Calculated properties

optB88-vdW//r²SCAN+rVV10 run on clean ruthenium (0001) surface, reaction Ru(dmbd)(CO)3 → C9H9O3Ru* + H* (by C-H scission; Ru(dmbd)(CO)3 = tricarbonyl(2,3-dimethylbutadiene)ruthenium) at a full inhibitor layer of bis(dimethylamino)dimethylsilane (bound by SiMe2(NMe2)2 → SiC6H17N2* + ½ H2; 1.9 per nm²), simulation cell cross-section 1.57 nm² (remark: not checked against measurements; the inhibitors move aside, over an unknown barrier) finished: reaction energy to the adsorbed products, relative to the separated reactants = 0.05 eV